Computed values

DFT-PBEsol predicts that the band of the Si-O stretch of OH bonded to Si (one mode per cell) at the reacting site after the step O-H* + SiMe3Cl → O-SiMe2Cl* + CH4 on amorphous SiO2 surface model (OH coverage = 4.1 nm⁻²) (cell area 1.5 nm²) (remark: not checked against measurements; one small patch, and a learned potential made the glass; the product may have lower forms; less sure, as it couples to atoms that were held) has a per-cell infrared absorption intensity for light polarized normal to the surface of 45 km/mol.